Calculated properties

With transition-state theory on HSE06-D3(BJ)//r²SCAN+rVV10 with a ωB97M-V cluster correction, we obtain for the reaction O-Sn(tBu)(NMe2)2* + NH3 → O-Sn(tBu)(NH2)(NMe2)* + HNMe2 (co-reactant's ligand exchange; following O-H* + Sn(tBu)(NMe2)3 → O-Sn(tBu)(NMe2)2* + HNMe2; the grafted Sn is bonded to one O of the surface) on (101) face of α-cristobalite (SiO2) bearing 4.9 single silanols (≡Si–OH) per square nanometre (cell area 1.63 nm²) (remark: r2SCAN+rVV10 missed its lab check on barriers; a lower path may exist) a lg(r/s⁻¹) per vacant site for reaction from the gas phase at 100 °C and 1 Torr of -3.6, a lg(r/s⁻¹) per vacant site for reaction from the gas phase at 200 °C and 1 Torr of -2.5, a lg(r/s⁻¹) per vacant site for reaction from the gas phase at 300 °C and 1 Torr of -1.7, a lg(r/s⁻¹) per vacant site for reaction from the gas phase at 400 °C and 1 Torr of -1.2, a decadic logarithm of the unimolecular rate constant (s⁻¹) for reaction of the adsorbed complex at 100 °C of -1.3 and a decadic logarithm of the unimolecular rate constant (s⁻¹) for reaction of the adsorbed complex at 200 °C of 1.5.